DFT results

Task: estimate the TASK on r2SCAN geometries result for InGaZnO₄ (space group R3m) doped with 1.4×10²¹ cm⁻³ S on 2.78% of the O sites (Ga, Zn in separate layers, ordered array of neutral dopants, site adjacent to 1 Ga and 3 Zn atoms, undoped-host r2SCAN cell, site point group Cs, SOC off) (remark: not checked against measurements; another form is close in energy, and other methods may prefer it).
Answer: Ē(S p, VB) − E_VBM -0.38 eV, bottom of the S p level in the valence band (above the valence band edge) -0.50 eV, top of the sulfur p level in the valence band, referenced to the valence band top -0.21 eV, electron occupancy of the resonant S p level in the valence band 100 % and share on S of the S p level in the valence band 26 %